DFT results

## tetragonal SrTiO3(001) with a SrO top layer, initially bare, after 14.9 HCl per nm² are adsorbed, 1.21 nm^2 surface supercell
r2SCAN+rVV10 results
remark: a lower structure may exist; a rebuilt layer, which a real surface needn't reach; from a provisional projection
mean ICOHP of the intact back bonds to Sr, Ti before the modification (surface O bonded to 2 H of the added atoms): -3.64 eV
mean ICOHP of the intact back bonds to Sr, Ti after the modification (surface O bonded to 2 H of the added atoms): -1.85 eV